Simulation summary

crystal & space group & system & functional & remark & result \\
\hline
In-Ga-Zn oxide (amorphous, 1:3:2 metal atomic ratio) & - & O atom (bonded to 1 In and 2 Ga; 3.07 Å from the defect) at interstitial H (charge -1; as a hydroxyl; nearest metals Ga at 2.4 Å, In at 2.7 Å, In at 2.8 Å, Ga at 3.1 Å and Zn at 3.4 Å) & r2SCAN & such values missed their lab check; a learned potential made the glass; metals trap two of the electrons, and in HSE06 such forms are almost never as stable as charge +1 & NQCC C_Q for ¹⁷O 5.47 MHz; η (EFG) 0.28 \\
beta-silicon nitride & P63/m & P_Si–P_Si, charge -2 & r2SCAN & - & Bader charge on a single N atom at 1.6 Å from the defect centre -2.12 e; Bader charge on a single N atom at 1.7 Å from the defect centre -2.20 e; Bader charge on a single N atom at 2.1 Å from the defect centre -2.20 e; Bader charge on a single N atom at 2.2 Å from the defect centre -2.17 e; Bader charge on a single N atom at 2.7 Å from the defect centre -2.24 e; Bader charge on a single Si atom at 2.7 Å from the defect centre 3.07 e \\
gas-phase dissociative ionization e⁻ + InMe(OiPr) → InMe + OiPr⁺ (rearranged) + 2 e⁻ & - & - & ωB97M-V//ωB97X-D3(BJ) & not checked against measurements & minimum energy thermochemically required for the reaction at 0 K 7.46 eV \\
an extra Ca atom in amorphous SiOₓ with x = 1.5 & - & charge +1, Fermi level at mid-gap, mean over cells' lowest sites & r2SCAN+rVV10 on r2SCAN geometries & not checked against measurements; the glass is a bond-switching model; charge or spin leaves the guest in some cells; the glass settled further in some cells & insertion energy relative to bulk Ca -0.64 eV; E_sol (ref. free Ca atom) -2.87 eV \\
In-Ga-Zn oxide (amorphous, 2:1:1 metal atomic ratio) & - & In atom (bonded to 6 O at 2.06 to 2.25 Å), defect-free, quenched sample 6 & r2SCAN with semicore states & such values missed their lab check, which had only other elements; a learned potential made the glass & ¹¹⁵In quadrupolar coupling constant C_Q -269 MHz \\
the reaction Co(CH2CHCH2)(CO)3(g) + AlH(CH3)2(g) → CoAl(s) + 5/2 C2H2(g) + 3 CO(g) + 7/2 H2(g) & - & - & ωB97M(2) with measured sublimation enthalpies and rev-vdW-DF2's formation energy of the solid & the same calculation in ωB97M-V missed its lab check & ΔH(298 K) of reaction 8.10 eV \\
CHCHCCO adsorbed on the Ru (10-15) facet & - & - & rev-vdW-DF2 & - & d(C_ads–Ru_surf), shortest 1.99 Å; d(O_ads–Ru_surf), shortest 2.14 Å; d_max(C-H) within the adsorbate 1.11 Å; longest C-C bond length in the adsorbate 1.44 Å; length of the C–O bond in the adsorbed state 1.36 Å \\
W in place of one Si atom 4.5 Å below the Si-terminated hexagonal MoSi2(10-11) surface & - & - & rev-vdW-DF2 & - & signed vertical distance of W above the clean slab's top atoms -4.54 Å; off-center displacement of W 0.07 Å; distance from the tungsten atom to its nearest molybdenum neighbor 2.61 Å; distance from the tungsten atom to its nearest silicon neighbor 2.64 Å; atoms-in-molecules (AIM) charge of tungsten 0.26 e; largest shift in a host atom's position 0.10 Å \\
Cl_O in amorphous Ga-Zn oxide (Ga:Zn = 1:2) & - & at an O site originally bonded to Ga at 1.89 Å, Zn at 1.96 Å, Zn at 2.01 Å, Zn at 2.02 Å, Fermi level at the conduction band minimum, against ½Cl2 and ½O2 & HSE06 & a learned potential made the glass; not checked against measurements; one site in one model; the ion has left its site, so it's more like an interstitial near a neutral vacancy; includes a lasting rearrangement of the glass & E_form, charge state -1 2.59 eV \\
Mo(110) carrying one adatom & - & reaction Mo* + Hacac(g) → Mo(acac)(g) + 0.5 H2(g) at the added Mo atom (originally bonded to 4 Mo), 1.75 nm² cell & RPBE//r2SCAN+rVV10 & not checked against measurements; another spin state is close in energy & overall ΔE per removed atom 3.62 eV \\
glassy InGaZnO4 & - & In atom (neighbours O at 2.05, 2.10, 2.17, 2.19 and 2.21 Å; nearest metal Ga at 2.97 Å; 2.49 Å from the defect) at an O vacancy (charge +1; the missing O was bonded to 3 In and 1 Zn; nearest metals In at 1.8 Å, Zn at 1.9 Å, In at 2.5 Å, In at 2.6 Å and Ga at 3.5 Å) & r2SCAN & a learned potential made the glass; this form is never the stable one in HSE06 & spin-up minus spin-down s-electron count in the atomic PAW sphere -0.001 electrons; p component of the local spin magnetization in the PAW sphere -0.001 electrons; net spin of d character in the atom's projector augmented-wave sphere 0.001 electrons \\
gaseous Hf(N(CH3)2)4 & - & 10 Pa in 100 Pa of N2 & unimolecular rate theory on r2SCAN-D4//PBE0-D3(BJ) & the same calculation in ωB97M-V missed its lab check on main-group rates & log10(total rate constant/s⁻¹) for single-step unimolecular thermal decomposition at 100 °C -12.0; log10(total rate constant/s⁻¹) for single-step unimolecular thermal decomposition at 200 °C -6.8; log10(total rate constant/s⁻¹) for single-step unimolecular thermal decomposition at 300 °C -3.2; log10(total rate constant/s⁻¹) for single-step unimolecular thermal decomposition at 400 °C -0.4; temperature for a total one-step unimolecular decomposition rate of 0.01 s⁻¹ 340 °C \\
Si0.5Ge0.5(100)-(2×1) with one H per dimer atom & - & etch step F2(g) → F (on a further Si and a further Ge) + F (on its neighbour Si), with the surface's Si-Ge parted (the first reaction of F2 near the Ge-Si dimer bond of (*Ge)2(*SiH)GeH), 1.22 nm² cell & r2SCAN+rVV10 & not checked against measurements; one random arrangement of the alloy & energy of the product relative to the separated reactants -5.94 eV \\
CH3C(N)NC(CH2)CH2O adsorbed on the Cu (111) facet & - & - & rev-vdW-DF2 & - & d(O_ads–Cu_surf), shortest 2.00 Å; d(N_ads–Cu_surf), shortest 1.94 Å; longest C-C bond length in the adsorbate 1.52 Å; length of the C–O bond in the adsorbed state 1.43 Å; d_max(C-N) within the adsorbate 1.41 Å \\
t-phase ZrO2 (space group P42/nmc) with 6.25 cation% Ce & - & clamped to the polar phase's (111) plane at -3% biaxial strain, in its own lowest orientation, one quasi-random Zr30Ce2O64 cell & r2SCAN+rVV10 & the tetragonal cell is distorted, and is tetragonal only on average & ⟨Z*⟩ of Ce 5.44 e; ⟨Z*⟩ of Zr 5.30 e; ⟨Z*⟩ of O -2.65 e \\
gaseous IrI(CO)3⁺ & - & doublet, cation of: tricarbonyliodoiridium & ωB97X-D3(BJ) & - & Hirshfeld charge on Ir 0.19 e; Hirshfeld charge on I 0.20 e; least positive Hirshfeld partial charge among the CO ligands 0.20 e; highest q_Hirshfeld among the carbonyl ligands 0.21 e; Hirshfeld spin on Ir 0.52; Hirshfeld spin on I 0.44 \\
clean RuAl(110) surface & - & surface Ru atom (bonded to H, 6 Al and 4 Ru, and to 2 C of the adsorbate; 0.2 Å above the adsorbate-free surface's top heavy atom; one of 2 alike) beside reacted GaEt3 (split into C2H5Ga (on Al and Ru) and 2 × C2H5 (on Ru)), coverage 1.00 per nm² & RPBE ΔSCF on r2SCAN+rVV10 geometries & its lab check passed, but had no case like this; its calibration, in a metal, may not carry over; other products may be lower & ruthenium 3d5/2 electron binding energy below the Fermi level after calibration against a single experimental peak 279.16 eV \\
CdTe (cadmium telluride) & - & Fe_Cd center & r2SCAN+rVV10 with HSE06 band edges & such peaks were too low in GaN; this method missed its lab check on levels & emission peak energy for radiative electron capture in charge state +1 0.99 eV \\
GaN (gallium nitride) & - & H_i–V_Ga, charge 0, spin 1, about Cs symmetry, nucleus: H with 1 N at 1.03 Å, part of the defect, 2.73 Å from the atom with the most spin & PBEsol on HSE06 geometries & - & A_iso(¹H) 0.06 MHz; ¹H anisotropic hyperfine constant b (A∥ = a + 2b) -0.71 MHz; atomic spin population (Voronoi partitioning) 0.009 electrons \\
wurtzite AlN doped with 16.7% Gd on the cation sites & - & (0001) film at -1% biaxial strain, one quasi-random Al40Gd8N48 cell & PBEsol & the same calculation in r2SCAN+rVV10 missed its lab check & k_t² 6.7 % \\
Si(110):H & - & reaction GeH4(g) + H* → GeH3* + H2(g) (exchange with a surface group; the molecule's Ge atom gives one of its own H atoms to the leaving group, and takes the surface's) at a surface Si atom, 1.25 nm² cell & r2SCAN+rVV10 & not checked against measurements & adsorption energy before reaction (negative if bound) -0.15 eV; E(separated products) − E(separated reactants) -0.22 eV; energy of the adsorbed products relative to the separated reactants, before desorption -0.25 eV; product desorption energy 0.03 eV \\
bare (110) face of tungsten & - & reaction Mo(CO)6 → Mo(CO)5* + CO* at a full inhibitor layer of ethanol (bound by EtOH → C2H5O* + ½ H2; 6.7 per nm²), less one molecule per cell,, 1.48 nm² cell & rev-vdW-DF2//r2SCAN+rVV10 & not checked against measurements; other bonds change too; the inhibitors move aside, over an unknown barrier; the reference layer relaxed to a lower form & energy of the adsorbed products relative to the separated reactants -1.20 eV \\
amorphous WO3 with 4.1 OH per nm² (a model of tungsten's native oxide) & - & reaction O-H* + HfCp(NMe2)3 → O-Hf(C5H5)(NMe2)2* + HNMe2 (HfCp(NMe2)3 = (cyclopentadienyl)tris(dimethylamido)hafnium), 1.46 nm² cell, gas at 10 Pa & transition-state theory on optB88-vdW//r2SCAN+rVV10 & r2SCAN+rVV10 missed its lab check on sticking probabilities; an upper limit; no saddle was found; one patch of a glass that a learned potential made & lg(r_net / s⁻¹) per site, competing pathways excluded, T = 150 °C 4.1; lg(r_net / s⁻¹) per site, competing pathways excluded, T = 250 °C 4.1; lg(r_net / s⁻¹) per site, competing pathways excluded, T = 350 °C 4.0; lg(r_net / s⁻¹) per site, competing pathways excluded, T = 450 °C 4.0 \\
amorphous SiO2 with 4.1 OH groups/nm² & - & C atom (in a molecule with no bond to the surface; bonded to 3 H and Ga; C-Ga 1.98 Å; one of 2 alike) of intact adsorbed GaMe3, coverage 0.69 per nm² & r2SCAN on r2SCAN+rVV10 geometries & one small patch, and a learned potential made the glass; the surface is metastable, as it has a lower form & Bader atomic charge q(C) in the electronic ground state -0.32 e; Bader charge on C in the core-hole state, including the charge of the hole -1.21 e; increase in the adsorbate's Bader electron population with the core hole (an overestimate of the charge transfer) 0.08 \\
Al2O3 on GaN(0001) & - & O atom (bonded to 3 Al at 1.74 to 1.87 Å; 3.6 Å from the defect's centre; 2.9 Å into the amorphous Al2O3 from the interface at the Ga face (0001) of GaN) at an O vacancy (charge +2; 2.7 Å into the amorphous Al2O3 from the interface at the Ga face (0001) of GaN) in a stack & HSE06 ΔSCF & atoms' shifts narrowly missed their lab check; one small model of the interface; the glass has partly ordered; includes a wider rearrangement of the stack; atoms move off their sites & E_B − ⟨E_B⟩ for O 1s (average taken inside the amorphous Al2O3 without the defect) 0.57 eV \\
trigonal Ni2Al3 intermetallic & P-3m1 & (10-10) surface plane, outer planes as cut: AlNi/Al/AlNi/AlNi at depths of 0.0/1.2/2.3/3.5 Å, axes: 4.0 × 4.0 × 4.9 Å & rev-vdW-DF2 & not checked against measurements & γ_surf 2.31 J/m2 \\
the gas-phase dissociative ionization e⁻ + YOCl → YCl + O⁺ + 2 e⁻ & - & - & r2SCAN-D4//ωB97X-D3(BJ) & not checked against measurements & minimum energy thermochemically required for the reaction at 0 K 20.82 eV \\
gaseous AsF2Cl & - & name: chlorodifluoroarsine & ωB97M-V//ωB97X-D3(BJ) & not checked against measurements & adiabatic ionisation energy 11.46 eV; electron affinity E(optimized neutral) − E(optimized anion) 1.24 eV; first VDE of the corresponding monoanion 3.51 eV \\
single Zn atom inserted into an amorphous SiCN:H network with 39 at.% H & - & charge +1, Fermi level at mid-gap, mean over cells' lowest sites & r2SCAN & not checked against measurements; the glass is a bond-switching model & insertion energy relative to bulk Zn 2.28 eV; E_sol (ref. free Zn atom) 0.80 eV \\
bare (001) face of GaAs with the β-type centered (4×4) reconstruction & - & reaction Al(CH3)3(g) → Al(CH3)2* + CH3* (dissociative adsorption) at the two atoms of one dimer (bare As and bare As), the dimer is the middle one of its block, 1.28 nm² cell & r2SCAN+rVV10 & this method missed its lab check on barriers & barrier height referenced to the adsorbed state 1.40 eV; ΔE‡ measured from the infinitely separated reactants 0.75 eV; reverse reaction barrier 1.88 eV; overall activation energy, largest rise from any state to a later one 1.40 eV \\
gas-phase dissociative ionization e⁻ + TeMe(SH) → Te(SH)⁺ + CH3 + 2 e⁻ & - & - & PBE0-D3(BJ)//ωB97X-D3(BJ) & not checked against measurements; a ground state's spin is unsure & minimum energy thermochemically required for the reaction at 0 K 10.65 eV \\
cubic CoSi (cobalt monosilicide) & P213 & suspended (100)-oriented film, 0.66 nm in thickness,, 12 atomic layers, both faces Co/Si-terminated and cut 1.32 Å above the next Co/Si layer, 300 K, current along the less conductive in-plane <100> axis & PBEsol on rescaled r2SCAN geometries & not checked against measurements; functionals differ widely on its moments & width-normalised ballistic conductance for a chemical potential shift of -0.2 eV 2.52 G₀/nm; width-normalised ballistic conductance for a chemical potential shift of -0.1 eV 2.97 G₀/nm; width-normalised ballistic conductance for a chemical potential shift of +0.1 eV 4.52 G₀/nm; width-normalised ballistic conductance for a chemical potential shift of +0.2 eV 4.90 G₀/nm \\